First-principles data

[r²SCAN+rVV10] monoclinic dilanthanum trisulfide (La2S3) (P21/m): electron density-of-states effective mass = 0.94 m0, effective density of states for electrons at room temperature = 2.3e+19 cm^-3, energy of the next conduction band above the lowest one = 0.48 eV, effective mass (holes) = 0.98 m0, DOS effective mass m*_DOS (holes) = 1.2 m0, effective valence band density of states (300 K) = 3.1e+19 cm^-3